crystal, symmetry, case, method, remark, result
ligand-exchange pathway from HfH2(CH3O)2 + SiH4 to HfH3(CH3O) + SiH3OCH3 in the gas phase, -, -, PBE0-D3(BJ)//ωB97X-D3(BJ), not checked against measurements; the saddle lies below the separated products, activation enthalpy at 298 K relative to the separated reactants on the singlet surface 51.5 kJ mol⁻¹
tetragonal SrTiO3, I4/mcm, "Al on Ti's site next to interstitial H, charge 0", r2SCAN meta-GGA, -, Bader charge on a single O atom at 1.1 Å from the defect centre -1.44 e; Bader charge on a single O atom at 1.7 Å from the defect centre -1.41 e; q_Bader(O) averaged over 2 atoms 2.2 Å from the defect center -1.40 e; Bader charge on a single O atom at 2.6 Å from the defect centre -1.41 e; q_Bader(Sr) averaged over 2 atoms 2.8 Å from the defect center 1.61 e; Bader charge on a single O atom at 2.9 Å from the defect centre -1.42 e
H interstitial near the m-ZrO2(001)/a-SiO2 interface, -, "site in a-SiO2 at 1.5 Å from interface no. 1, bound to 1 O in the +1 state and to 1 Si in the -1 state", TASK, "one site in one model; includes a wider rearrangement of the stack; the H stays a proton, with its electrons on the stack's own atoms; not converged with the cell's size; its depth differs with its charge; the same calculation in HSE06 missed its lab check", effective U for charge state 0 -3.20 eV
amorphous GaZnO_x (Ga/Zn = 5/1), -, "Ga atom (with a share of the trapped electrons; neighbours O at 1.89, 1.98 and 2.00 Å; nearest metal Zn at 2.54 Å; 2.34 Å from the defect) at interstitial H (charge -1; as a hydroxyl; nearest metals Zn at 2.3 Å, Ga at 2.3 Å, Ga at 2.4 Å, Ga at 2.7 Å and Ga at 3.0 Å)", r2SCAN meta-GGA, a learned potential made the glass; metals trap two of the electrons; includes a lasting rearrangement of the glass, "gain ΔNs in sphere-integrated s-state occupation, referenced to the same atom in the defect-free system 0.17"
the reaction WOCl4(g) + 3/2 chd(g) → W(s) + 4/3 C6H6(g) + CO(g) + 4 HCl(g), -, "chd: 1,3-cyclohexadiene", CCSD(T) with measured sublimation enthalpies, -, ΔH_rxn(298 K) 1.45 eV
Ru, P63/mmc, "ordered alloy with Cu on 1 of 16 Ru sites, neutral Ru15Cu cell of symmetry P-6m2", r2SCAN meta-GGA, good to about 1 Å³, (V_alloy − V_host) per Cu atom -1.2 Å^3
"aqueous cleavage of the Si-O bond of SiF-O at a corner of the prism Si6O9, on the edge between its two triangles, whose other corners bear H (a cluster model of SiO2) by F⁻", -, "associative pathway, 3 additional explicit waters, etchant concentration 1 mol/L", r²SCAN-D4/SMD//B3LYP-D4, this method missed its lab check, "ΔG of the reactant complex vs. separated reactants (25 °C) 25.6 kJ mol⁻¹; first transition-state free energy referenced to the reactants at infinite separation (silicon–fluorine bond formation, 25 °C) 34.7 kJ mol⁻¹; G_rel of the 1st intermediate (adduct, T = 25 °C, referenced to separated reactants) -3.8 kJ mol⁻¹; relative free energy of TS2 at 25 °C (Si-O bond formation, separated reactants taken as zero) 8.6 kJ mol⁻¹; relative Gibbs energy of the adduct INT2 (25 °C, separated reactants as zero) 0.6 kJ mol⁻¹; ΔG of TS3 vs. separated reactants (Si-O bond breaking, 3 H transfers, 25 °C) 35.7 kJ mol⁻¹"
O2* dissociation to 2 O* on Ir(111) + 1.9 hfac/nm², -, "1.61 nm² cell, hfac: hexafluoroacetylacetonate", rev-vdW-DF2, not checked against measurements, reaction energy for separately adsorbed reactants and products -2.31 eV
the reactant complex of the gas-phase reaction MoCp2 + Si(OH)(NH2)3 → MoH(OSi(NH2)3)Cp2, -, triplet; second reactant: a molecular model of a silanol on nitride; surface modeled: silicon nitride, ωB97M-V//ωB97X-D3(BJ), not checked against measurements, enthalpy at 298 K with respect to the infinitely separated reactants -29.6 kJ mol⁻¹
rutile TiO2, -, "vanadium substituting for Ti, charge -1, spin 1, about D2h symmetry, nucleus: Ti with 6 O at 1.89 to 2.00 Å, 2.92 Å from the atom with the most spin, mean of 2 alike", PBEsol on HSE06 geometries, not checked against measurements, CQ(⁴⁷Ti) 18.4 MHz
SrF2(111), -, "reaction Sr* + 2 F* + en(g) → Sr vacancy + SrF2(en)(g) (en = ethylenediamine) at a top Sr atom (originally bonded to 7 F), 1.29 nm² cell", RPBE//r²SCAN+rVV10, not checked against measurements, ΔE_overall per atom removed 3.99 eV
"initially bare diamond(100), with symmetric dimers (2×1), after adsorbing 15.8 HF per nm²", -, "reaction HF(g) → HF(surface, split or whole), 1.01 nm² cell", RPBE//r²SCAN+rVV10, r2SCAN+rVV10 missed its lab check on metals; r2SCAN+rVV10's magnetism here may be an artefact, "integral reaction energy at this coverage, averaged from zero coverage -1.41 eV; ΔEr averaged over the coverage interval starting at 11.9 nm⁻² and ending at this coverage -0.19 eV"